* scandium platinum silicide ScPt₂Si₂ in P4/nmm, no. 129: PET-OMat-S (machine-learned potential) cell volume per atom 16.5 Å3/atom
* cesium copper silver oxide Cs₄CuAg₃O₄ in Fmm2, no. 42: vdW-DF3-opt1 cell volume per atom 25.3 Å3/atom
* hafnium telluride HfTe in P4/nmm, no. 129: LDA cell volume per atom 22.9 Å3/atom
* In₄Sb₃AsSn₄S₄ in R3m, no. 160: r²SCAN cell volume per atom 30.0 Å3/atom